Simulation summary

* Y₇Pt₂Se₂ (No. 44), neutral missing platinum atom, 33-atom cell, from the pure elements: PET-OMat-S (machine-learned potential) defect formation energy 3.40 eV
* RaSb₂O₆ (No. 162): PET-MAD-S 1.6+D3(BJ) (machine-learned potential) volume 16.3 Å³ per atom